Calculated properties

## Zr(NEtMe)4 adsorbed on Si(110), with one H on each top Si atom, intact molecule, surface coverage 0.60 nm^-2
r2SCAN+rVV10 results
deformation energy of the surface: 0.01 eV
deformation energy of the adsorbate: 0.18 eV
interaction energy of the deformed adsorbate and surface: -0.86 eV
nonlocal dispersion term of the adsorption energy: -0.63 eV

## MgCp2 adsorbed on amorphous SiO2 with 4.1 Si-CH3 per nm², intact molecule, surface coverage 0.69 nm^-2
r2SCAN+rVV10 results
remark: one small patch, and a learned potential made the glass
deformation energy of the surface: 0.04 eV
deformation energy of the adsorbate: 0.03 eV
interaction energy of the deformed adsorbate and surface: -0.57 eV
nonlocal dispersion term of the adsorption energy: -0.44 eV

## AlMe2(OiPr) adsorbed on fluorinated monoclinic ZrO2(-111), with 18.0 F per nm², intact molecule, surface coverage 0.75 nm^-2
r2SCAN+rVV10 results
remark: the surface is metastable, as it has a lower form; a bond of the surface opens
deformation energy of the surface: 1.73 eV
deformation energy of the adsorbate: 1.17 eV
interaction energy of the deformed adsorbate and surface: -5.03 eV
nonlocal dispersion term of the adsorption energy: -0.58 eV

## SiMe3(OEt) adsorbed on hydroxylated monoclinic HfO2(-111), with 2.3 terminal OH and 2.3 bridging OH per nm², coverage 0.76 per nm², intact
r2SCAN+rVV10 results
deformation energy of the surface: 0.26 eV
deformation energy of the adsorbate: 0.30 eV
interaction energy of the deformed adsorbate and surface: -1.85 eV
nonlocal dispersion term of the adsorption energy: -0.59 eV

## pyridine adsorbed on θ-TaN(0001), with a full layer of NH in the places of the next N, intact molecule, surface coverage 1.12 nm^-2
r2SCAN+rVV10 results
remark: an idealized termination
deformation energy of the surface: 0.01 eV
deformation energy of the adsorbate: 0.00 eV
interaction energy of the deformed adsorbate and surface: -0.49 eV
nonlocal dispersion term of the adsorption energy: -0.36 eV

## TiI4 adsorbate on a clean TiN(100) substrate, intact molecule, surface coverage 0.86 nm^-2
r2SCAN+rVV10 results
deformation energy of the surface: 1.05 eV
deformation energy of the adsorbate: 2.84 eV
interaction energy of the deformed adsorbate and surface: -8.36 eV
nonlocal dispersion term of the adsorption energy: -0.96 eV
zero-point energy change on adsorption: 0.02 eV
highest harmonic wavenumber of the adsorbate: 528 cm-1

## clean anatase TiO2(101) with adsorbed O2, intact molecule, surface coverage 0.86 nm^-2
r2SCAN+rVV10 results
deformation energy of the surface: 0.01 eV
deformation energy of the adsorbate: 0.00 eV
interaction energy of the deformed adsorbate and surface: -0.26 eV
nonlocal dispersion term of the adsorption energy: -0.12 eV
zero-point energy change on adsorption: 0.02 eV
highest harmonic wavenumber of the adsorbate: 1611 cm-1

## GeH4/r-SnO2(110) (clean), intact molecule, surface coverage 0.78 nm^-2
r2SCAN+rVV10 results
remark: at best metastable, as a reacted form is lower in r2SCAN+rVV10
deformation energy of the surface: 0.08 eV
deformation energy of the adsorbate: 0.10 eV
interaction energy of the deformed adsorbate and surface: -0.84 eV
nonlocal dispersion term of the adsorption energy: -0.21 eV
zero-point energy change on adsorption: 0.04 eV
highest harmonic wavenumber of the adsorbate: 2229 cm-1

## trimethyl(pyrrolidino)silane adsorbed on β-Si3N4(0001) with 6.0 F and 6.0 NH per nm², intact molecule, surface coverage 0.67 nm^-2
r2SCAN+rVV10 results
deformation energy of the surface: 0.01 eV
deformation energy of the adsorbate: 0.01 eV
interaction energy of the deformed adsorbate and surface: -0.60 eV
nonlocal dispersion term of the adsorption energy: -0.45 eV

## hexafluorobutadiene adsorbed on bare Rh(111), coverage 1.01 per nm², intact
r2SCAN+rVV10 results
deformation energy of the surface: 0.17 eV
deformation energy of the adsorbate: 6.65 eV
interaction energy of the deformed adsorbate and surface: -10.14 eV
nonlocal dispersion term of the adsorption energy: -0.73 eV

## PhSH adsorbed on W(110), with half a layer of O in threefold hollows (2×1), coverage 0.88 per nm², intact
r2SCAN+rVV10 results
deformation energy of the surface: 0.18 eV
deformation energy of the adsorbate: 0.03 eV
interaction energy of the deformed adsorbate and surface: -1.54 eV
nonlocal dispersion term of the adsorption energy: -0.62 eV

## NiCp2 adsorbed on Ru(0001), with a full layer of H in fcc hollows, intact molecule, surface coverage 0.99 nm^-2
r2SCAN+rVV10 results
deformation energy of the surface: 0.00 eV
deformation energy of the adsorbate: 0.01 eV
interaction energy of the deformed adsorbate and surface: -0.76 eV
nonlocal dispersion term of the adsorption energy: -0.49 eV

## Ru(EtCp)2 adsorbed on Si0.5Ge0.5(100)-(2×1), with one Cl on each dimer atom, coverage 0.82 per nm², intact
r2SCAN+rVV10 results
remark: the gap nearly closes, so it's sensitive to the cell and method; one random arrangement of the alloy
deformation energy of the surface: 0.00 eV
deformation energy of the adsorbate: 0.04 eV
interaction energy of the deformed adsorbate and surface: -0.70 eV
nonlocal dispersion term of the adsorption energy: -0.50 eV

## ZrCp(NMe2)3 adsorbed on bare Pt(111), intact molecule, surface coverage 0.94 nm^-2
r2SCAN+rVV10 results
deformation energy of the surface: 1.07 eV
deformation energy of the adsorbate: 1.63 eV
interaction energy of the deformed adsorbate and surface: -6.28 eV
nonlocal dispersion term of the adsorption energy: -1.49 eV

## iPrCpH adsorbed on hydroxylated α-Al2O3(0001), with 15.3 bridging OH per nm², intact molecule, surface coverage 0.73 nm^-2
r2SCAN+rVV10 results
deformation energy of the surface: 0.05 eV
deformation energy of the adsorbate: 0.01 eV
interaction energy of the deformed adsorbate and surface: -0.85 eV
nonlocal dispersion term of the adsorption energy: -0.44 eV

## MeOH adsorbate on a clean NiAl(110) surface, intact molecule, surface coverage 1.08 nm^-2
r2SCAN+rVV10 results
deformation energy of the surface: 0.06 eV
deformation energy of the adsorbate: 0.04 eV
interaction energy of the deformed adsorbate and surface: -0.91 eV
nonlocal dispersion term of the adsorption energy: -0.19 eV
zero-point energy change on adsorption: 0.05 eV
highest harmonic wavenumber of the adsorbate: 3615 cm-1

## trimethyl(pyrrolidino)silane adsorbed on 4H-SiC(0001), with one OH on each top Si atom, intact molecule, surface coverage 1.02 nm^-2
r2SCAN+rVV10 results
remark: an idealized termination
deformation energy of the surface: 0.21 eV
deformation energy of the adsorbate: 0.10 eV
interaction energy of the deformed adsorbate and surface: -0.98 eV
nonlocal dispersion term of the adsorption energy: -0.53 eV

## HNMe2 adsorbed on bare RuAl(110), coverage 1.00 per nm², intact
r2SCAN+rVV10 results
deformation energy of the surface: 0.08 eV
deformation energy of the adsorbate: 0.03 eV
interaction energy of the deformed adsorbate and surface: -1.52 eV
nonlocal dispersion term of the adsorption energy: -0.32 eV

## SiH4 on clean hexagonal La2O3(0001), intact molecule, surface coverage 0.83 nm^-2
r2SCAN+rVV10 results
deformation energy of the surface: 0.21 eV
deformation energy of the adsorbate: 0.86 eV
interaction energy of the deformed adsorbate and surface: -1.64 eV
nonlocal dispersion term of the adsorption energy: -0.21 eV
zero-point energy change on adsorption: 0.06 eV
highest harmonic wavenumber of the adsorbate: 2023 cm-1

## SiF3 adsorbed on the clean Cu(111) surface, intact molecule, surface coverage 1.14 nm^-2
r2SCAN+rVV10 results
deformation energy of the surface: 0.01 eV
deformation energy of the adsorbate: 0.08 eV
interaction energy of the deformed adsorbate and surface: -2.59 eV
nonlocal dispersion term of the adsorption energy: -0.25 eV
zero-point energy change on adsorption: 0.02 eV
highest harmonic wavenumber of the adsorbate: 897 cm-1

## DMA on clean Mo(110), intact molecule, surface coverage 0.89 nm^-2
r2SCAN+rVV10 results
deformation energy of the surface: 0.11 eV
deformation energy of the adsorbate: 0.03 eV
interaction energy of the deformed adsorbate and surface: -1.59 eV
nonlocal dispersion term of the adsorption energy: -0.35 eV

## BCl3 over fluorinated c-In2O3(111) (bixbyite, 3.4 F_br per nm²), intact molecule, surface coverage 0.56 nm^-2
r2SCAN+rVV10 results
deformation energy of the surface: 0.90 eV
deformation energy of the adsorbate: 2.00 eV
interaction energy of the deformed adsorbate and surface: -5.17 eV
nonlocal dispersion term of the adsorption energy: -0.41 eV
zero-point energy change on adsorption: 0.03 eV
highest harmonic wavenumber of the adsorbate: 1013 cm-1

## SiH3(NMe2) adsorbed on hydroxylated bixbyite Y2O3(111), with 3.1 bridging OH per nm², intact molecule, surface coverage 0.52 nm^-2
r2SCAN+rVV10 results
deformation energy of the surface: 0.72 eV
deformation energy of the adsorbate: 2.17 eV
interaction energy of the deformed adsorbate and surface: -4.46 eV
nonlocal dispersion term of the adsorption energy: -0.43 eV

## HBr adsorbed on fluorinated β-Ga2O3(010) with 2.9 terminal and 8.7 bridging F per nm², intact molecule, surface coverage 0.73 nm^-2
r2SCAN+rVV10 results
remark: the surface is metastable, as it has a lower form; at best metastable, as a reacted form is lower in r2SCAN+rVV10
deformation energy of the surface: 0.25 eV
deformation energy of the adsorbate: 0.02 eV
interaction energy of the deformed adsorbate and surface: -1.01 eV
nonlocal dispersion term of the adsorption energy: -0.21 eV
zero-point energy change on adsorption: 0.05 eV
highest harmonic wavenumber of the adsorbate: 2156 cm-1

## InMe3 adsorbed on a free monolayer of MoS2, with one top S in 16 missing, intact molecule, surface coverage 0.72 nm^-2
r2SCAN+rVV10 results
deformation energy of the surface: 0.00 eV
deformation energy of the adsorbate: 0.03 eV
interaction energy of the deformed adsorbate and surface: -0.69 eV
nonlocal dispersion term of the adsorption energy: -0.39 eV

## adsorbed Mo(CO)6 on the clean (001) surface of C54-TiSi2, intact molecule, surface coverage 0.64 nm^-2
r2SCAN+rVV10 results
remark: the thin slab distorts; the surface is metastable, as it has a lower form; at best metastable, as a reacted form is lower in r2SCAN+rVV10
deformation energy of the surface: 0.81 eV
deformation energy of the adsorbate: 8.31 eV
interaction energy of the deformed adsorbate and surface: -12.49 eV
nonlocal dispersion term of the adsorption energy: -0.80 eV

## Co(CO)3(NO)/NiSi(010) adsorption system, bare substrate, Pnma axes with b < a and b < c, intact molecule, surface coverage 0.89 nm^-2
r2SCAN+rVV10 results
remark: partly dissociated, with a bond stretched by over 18%; the thin slab distorts; the surface is metastable, as it has a lower form; a bond of the surface opens
deformation energy of the surface: 0.44 eV
deformation energy of the adsorbate: 4.41 eV
interaction energy of the deformed adsorbate and surface: -7.90 eV
nonlocal dispersion term of the adsorption energy: -0.63 eV

## Si2H6 adsorbed on AlN(0001), with NH2 on three in four of the top Al atoms and NH3 on the rest, coverage 1.00 per nm², intact
r2SCAN+rVV10 results
remark: the slab has an unscreened polarization field
deformation energy of the surface: 0.01 eV
deformation energy of the adsorbate: 0.05 eV
interaction energy of the deformed adsorbate and surface: -0.39 eV
nonlocal dispersion term of the adsorption energy: -0.22 eV

## NiCp2 adsorbed on bare Ge(100), with buckled dimers (p(2×2)), intact molecule, surface coverage 0.78 nm^-2
r2SCAN+rVV10 results
remark: partly dissociated, with a bond stretched by over 18%
deformation energy of the surface: 0.60 eV
deformation energy of the adsorbate: 1.71 eV
interaction energy of the deformed adsorbate and surface: -4.35 eV
nonlocal dispersion term of the adsorption energy: -0.61 eV

## AlEt3 adsorbed on a free sheet of graphene, coverage 0.77 per nm², intact
r2SCAN+rVV10 results
deformation energy of the surface: 0.00 eV
deformation energy of the adsorbate: 0.02 eV
interaction energy of the deformed adsorbate and surface: -0.71 eV
nonlocal dispersion term of the adsorption energy: -0.44 eV